Within DFT (LDA), AlNi₃TlY in Imma (remark: doubtful: it includes the strain energy of another functional's geometry) is found to have an energy of mixing from YNi3Al2 and YNi3Tl2 in the Cmmm structure of 2.624 meV/atom.

Magnesium substituting for indium in Au₆In in P4/mmm (1 in 4) was studied in r²SCAN+SOC (remark: doubtful: the k-mesh, or the interpolation on it, may be too coarse), where its density of states within about 0.4 eV of the Fermi level equals 0.304 states/eV per atom.

Within DFT-r2SCAN, a neutral native tin interstitial in SnTe₄Y₅ in I4/m (30-atom cell) is found to have a density of states within about 0.4 eV of the Fermi level of 0.382 states/eV per atom.

the CuGa₃Ir₄ (100) surface in I4/mmm (4.2 Å film) was studied in HISS, where its calculated band gap equals 0.0 eV.

Within DFT-HSE06, the TiNiSi-type GePtTi (001) surface (3.7 Å film) is found to have a calculated band gap of 0.0 eV.

Within DFT-PBEsol, the (100) surface of RbK2NbO4 in I-42m (8.9 Å film) is found to have an ionization energy of 5.1 eV.

Within DFT-r2SCAN, the BaIr₄Si₄ (001) surface in I4/m (6.1 Å film) is found to have a work function of 4.4 eV.

A neutral hafnium monovacancy (site 3 of 3) in CHf₃N₃Zr₃ in P1 (30-atom cell) was studied in r²SCAN+rVV10, where its density of states within about 0.4 eV of the Fermi level equals 0.434 states/eV per atom.

the NbRbS₃ (010) surface in Cmc2₁ (18.2 Å film) was studied in HSEsol, where its calculated smallest direct gap equals 0.365 eV.

A neutral copper monovacancy in Al₂CuMnPt₂Ti₂ in P4̄m2 (32-atom cell) was studied in DFT-r2SCAN, where its mean outward shift of the defect site's first shell of neighbours equals -0.036 Å and its largest shift of a host atom equals 0.055 Å.

Within r²SCAN+D3(BJ), a nanosheet of Hf₂S₈TiZr in Pm (1 layer) is found to have an ionization energy of 6.6 eV.

Within rMS-RPBEl, Ni₇P₄Sc₃ in C2/m is found to have a density of states within about 0.4 eV of the Fermi level of 0.589 states/eV per atom.

Within DFT-r2SCAN, W substituting for Mo (next to 9 Ge) in TaMo3Ge7Si in Pm (1 in 6) is found to have a density of states within about 0.4 eV of the Fermi level of 0.219 states/eV per atom.

Within DFT-PBEsol, the (10-10) surface of La3Pt2CuIn3 in P-62m (13.3 Å film) is found to have a calculated band gap of 0.0 eV.

the MgSnZr (001) surface in P4/nmm (7.8 Å film) was studied in r²SCAN+rVV10, where its calculated band gap equals 0.0 eV.

Within DFT-PBEsol, the AsAuSn (112̄0) surface in P3m1 (3.9 Å film) is found to have a density of states within about 0.2 eV of the Fermi level of 0.652 states/eV per atom.